Simulation summary

At the r2SCAN level, the neutral Zn vacancy in ZnCs2Te2 (#72) shows a vacancy-induced Δμ_tot of 0.00 μB.
At the r2SCAN+rVV10 level, the neutral Ga vacancy in GaY6Te3S2 (#12) shows a vacancy-induced Δμ_tot of 0.00 μB.
According to r2SCAN+rVV10, the neutral N vacancy in anti-bixbyite magnesium nitride (remark: unsure) has a vacancy-induced Δμ_tot of 0.00 μB.
According to r2SCAN, the neutral Pd vacancy in Pd2LaGe2 (#139) has a vacancy-induced Δμ_tot of 0.00 μB.
According to r2SCAN, a neutral S vacancy in SrCaS2 (P4/mmm) has a vacancy-induced Δμ_tot of 0.00 μB.
According to r2SCAN, the neutral Ga vacancy in Ga2Si2O7 (#14) has a vacancy-induced Δμ_tot of 1 μB.
At the r2SCAN level, the neutral Au vacancy in Au3K3Sb2 (#166) shows a vacancy-induced Δμ_tot of 1 μB.
At the r2SCAN+rVV10 level, the neutral Sb vacancy in stibnite-type BiSbSe3 shows a vacancy-induced Δμ_tot of 1 μB.
At the r2SCAN level, the neutral La vacancy in Ag9Mg3La2 (#21) shows a vacancy-induced Δμ_tot of 0.00 μB.
At the r2SCAN+rVV10 level, the neutral Al vacancy in AlGa2N3 (#36) shows a vacancy-induced Δμ_tot of 3 μB.
At the r2SCAN level, the neutral Mn vacancy in Pt2Mn (#141) shows a vacancy-induced Δμ_tot of 4.79 μB.
According to r2SCAN, a neutral Th vacancy in Th2Pd2In (P4/mbm) has a vacancy-induced Δμ_tot of 0.00 μB.